DFT results

| crystal | space group | system | theory | work function φ [eV] |
|---|---|---|---|---|
| intermetallic ScNi4Sn(100) surface | F-43m | spin-paired calculation | r2SCAN | 3.68 |
| intermetallic Nb2W(001) surface | Fmmm | - | r2SCAN | 4.53 |